BiLaO₃ (space group R3̄m, No. 166); HSE; computed smallest direct gap: 3.44 eV
Os₄Sc₂TaZr (space group P4/mmm, No. 123); r²SCAN; V/N: 16.5 Å3/atom
(111) Cu₄LiTh surface (space group F4̄3m, No. 216); r²SCAN; adsorption energy of intact CH₄ (r²SCAN): -0.18 eV
AsGe₂S₂SeZr₃ (space group P4/nmm, No. 129); r²SCAN; computed band gap E_g: 0.00 eV